DFT results

1. YScCu2Ge2 in P3m1: SevenNet-l3i5 (machine-learned potential) formation enthalpy -0.7 eV per atom
2. Ca2PbSe3 in No. 164: GGA-PBEsol single-crystal elastic constant C13 38.05 GPa, single-crystal elastic constant C33 85.57 GPa, single-crystal elastic constant C44 43.30 GPa, polycrystalline Poisson's ratio ν (Hill average) 0.249, longitudinal wave velocity of the polycrystalline aggregate 4.154 km s⁻¹, transverse elastic wave velocity in the polycrystal 2.402 km s⁻¹
3. Ge2BiSbSe6 in No. 146: r2SCAN+D3(BJ) hole effective mass mh* harmonically averaged over directions 0.418 m₀, frequency of the highest optical mode at Γ in the computed cell 321.4 cm^-1, ΔH_mix relative to GeBiSe3 (R-3) and GeSbSe3 (R-3) 0.079 meV per atom
4. BaHgAsH in No. 129, (001)-plane biaxial strain: -1.5%: r²SCAN (remark: without LO-TO splitting) highest phonon wavenumber at q = 0 (without LO–TO splitting) 780 cm^-1
5. Ag4H3F in No. 139: GGA-PBEsol (remark: without LO-TO splitting) highest phonon wavenumber at q = 0 (without LO–TO splitting) 1714 cm^-1
6. Ti3RuAl2 in No. 123: GGA-PBEsol lowest q = 0 optical phonon frequency ν_opt (minus sign if imaginary) 108.9 cm^-1
7. Cr2FeIr9 in No. 164: r²SCAN atomic volume 14 Å3/atom
8. rhombohedral Ca3SiO5 in No. 160, uniaxially strained by +1% along [0001], zero transverse strain: rigid-ion Morse (force field) E_strained − E_unstrained 0.637 meV per atom, σ_uniaxial (tensile > 0) 1.437 GPa
9. MgGaNO in No. 29: r²SCAN calculated E_gap 2.6 eV
10. Pb5C3Ge2 in I-4m2: GGA-PBEsol mass density 8.685 g/cm3, ⟨dNN⟩ 2.437 angstrom, cell parameter a 3.959 angstrom, c-axis length 29.70 angstrom, d_avg (Pb site to first-shell neighbours) 2.425 angstrom
11. Cs2Na2TiTe4 in No. 21: GGA-PBEsol (remark: doubtful) electron effective mass 1.80 m₀
12. BaSrNBr in No. 160: GGA-PBEsol (remark: doubtful) hole effective mass mh* harmonically averaged over directions 7.228 m₀